DFT results

crystal & space group & functional & electronic part of the relative permittivity at the r²SCAN level \\
\hline
α-zinc diphosphide & P4$_{3}$2$_{1}$2 & DFT-r2SCAN & 9.01 \\
pseudobrookite-type aluminum titanate & - & DFT-r2SCAN & 3.85 \\
Al1 Cu1 Hg2 S4 & I-42m & DFT-r2SCAN & 8.16 \\
As3 Be2 P1 Si2 & C2 & DFT-r2SCAN & 9.41 \\